Calculated properties

| compound | space group | case | theory | electron effective mass [m_e] |
|---|---|---|---|---|
| Mg3HgSTe3 | Pmm2 | -0.5% uniaxial strain along [100] | vdW-DF2 | 0.16 |